| compound | symmetry | case | method | remark | surface energy [J/m2] |
|---|---|---|---|---|---|
| Fe4CoSi(101) | P4/mmm | d_slab = 10.6 Å | N12 | doubtful: it includes the strain energy of another functional's geometry | 2.78 |
| Rb2WBr6(111) | Fm-3m | d_slab = 6.0 Å | optB88-vdW | doubtful: it includes the strain energy of another functional's geometry | 0.20 |
| Fr2MgF4(100) | I4/mmm | d_slab = 8.4 Å | PET-MAD-S 1.6 (machine-learned potential) | - | 0.33 |
| LiMgPtSb | F-43m | (110) surface, 9.1 Å film | rMS-RPBEl | doubtful: it includes the strain energy of another functional's geometry | 0.53 |